Calculated properties

Sr4Ti3VO12 [I4/mmm]
functional: r2SCAN+U
principal component of the electric field gradient at the strontium site: -0.78 ×10²¹ V/m²
Sr quadrupolar asymmetry parameter ηQ: 0.18
abs(CQ) for Sr: 5.76 MHz
highest nuclear quadrupole resonance frequency of strontium: 0.957 MHz
principal component of the electric field gradient at the vanadium site: 9.53 ×10²¹ V/m²
V quadrupolar asymmetry parameter ηQ: 0.26

PtNaKF6 [P312, no. 149]
functional: r2SCAN
principal component of the electric field gradient at the potassium site: -0.98 ×10²¹ V/m²
K quadrupolar asymmetry parameter ηQ: 0.00
abs(CQ) for K: 1.43 MHz
highest nuclear quadrupole resonance frequency of potassium: 0.715 MHz
principal component of the electric field gradient at the sodium site: 0.75 ×10²¹ V/m²
Na quadrupolar asymmetry parameter ηQ: 0.00

RhBrCl2 [C2/m, no. 12]
functional: r2SCAN+rVV10
principal component of the electric field gradient at the rhodium site: 1.01 ×10²¹ V/m²
Rh quadrupolar asymmetry parameter ηQ: 0.34
principal component of the electric field gradient at the bromine site: -47.0 ×10²¹ V/m²
Br quadrupolar asymmetry parameter ηQ: 0.22
abs(CQ) for Br: 351 MHz
highest nuclear quadrupole resonance frequency of bromine: 177 MHz

TiInS2 [C2/m, no. 12]
functional: r2SCAN
principal component of the electric field gradient at the indium site: 12.4 ×10²¹ V/m²
In quadrupolar asymmetry parameter ηQ: 0.72
abs(CQ) for In: 232 MHz
highest nuclear quadrupole resonance frequency of indium: 36.9 MHz
principal component of the electric field gradient at the titanium site: -2.01 ×10²¹ V/m²
Ti quadrupolar asymmetry parameter ηQ: 0.24

InMn2TlCl6 [C2/c, no. 15]
functional: r2SCAN+U+rVV10
principal component of the electric field gradient at the indium site: -1.43 ×10²¹ V/m²
In quadrupolar asymmetry parameter ηQ: 0.54
abs(CQ) for In: 26.7 MHz
highest nuclear quadrupole resonance frequency of indium: 4.35 MHz

Cu4PtZr [F-43m, no. 216]
functional: r2SCAN
principal component of the electric field gradient at the zirconium site: 0.00 ×10²¹ V/m²
principal component of the electric field gradient at the platinum site: 0.00 ×10²¹ V/m²
principal component of the electric field gradient at the copper site: -2.15 ×10²¹ V/m²
Cu quadrupolar asymmetry parameter ηQ: 0.00
abs(CQ) for Cu: 11.4 MHz
highest nuclear quadrupole resonance frequency of copper: 5.71 MHz

Cu2La2O2TeSe [P4mm, no. 99]
functional: r2SCAN
principal component of the electric field gradient at the copper site: 0.65 ×10²¹ V/m²
Cu quadrupolar asymmetry parameter ηQ: 0.45
abs(CQ) for Cu: 3.47 MHz
highest nuclear quadrupole resonance frequency of copper: 1.79 MHz
principal component of the electric field gradient at the oxygen site: 0.48 ×10²¹ V/m²
O quadrupolar asymmetry parameter ηQ: 0.76

IrMgSr2O6 [I4/m, no. 87]
functional: r2SCAN
principal component of the electric field gradient at the strontium site: -2.82 ×10²¹ V/m²
Sr quadrupolar asymmetry parameter ηQ: 0.00
abs(CQ) for Sr: 20.8 MHz
highest nuclear quadrupole resonance frequency of strontium: 3.47 MHz
principal component of the electric field gradient at the magnesium site: 0.129 ×10²¹ V/m²
Mg quadrupolar asymmetry parameter ηQ: 0.00